Simulation summary

Crystal & Space group & Case & Functional & Remark & Photon energy of vertical emission on hole capture at charge -4, if radiative [eV] \\
\hline
monoclinic HfO$_{2}$ & P2$_{1}$/c & tungsten interstitial, total spin moment of 1 μB in the -3 charge state and 0 μB in the -4 charge state & r2SCAN meta-GGA & one charge is never the lowest (negative U); one charge would lose its carrier to a band; the host also self-traps holes; such energies were too low in their lab check & 3.79 \\